Computed values

Formula & Symmetry & System & Theory & Remark & Result \\
\hline
NiAl & Pm-3m & free-standing 1.82 nm thick (110) film, 9 atomic layers, with 8.6 N atoms/nm² adsorbed in an ordered layer on the top face & PBEsol on rescaled r²SCAN geometries & not checked against measurements & E$_{ads}$ per N atom (vs. ½ N$_2$, negative = exothermic, ZPE excluded) 0.34 eV \\
vapor-phase conversion of SiCl(CH$_3$)$_3$ and AlH$_3$ into SiH(CH$_3$)$_3$ and AlH$_2$Cl by exchange of ligands & - & - & transition-state theory with Eckart tunneling on PW6B95-D3(BJ)//ωB97X-D3(BJ) & not checked against measurements & log10 rate constant (cm3 molecule-1 s-1, 100 °C, high-P limit) -14.4; log10 rate constant (cm3 molecule-1 s-1, 200 °C, high-P limit) -14.3; log10 rate constant (cm3 molecule-1 s-1, 300 °C, high-P limit) -14.1; log10 rate constant (cm3 molecule-1 s-1, 400 °C, high-P limit) -14.1 \\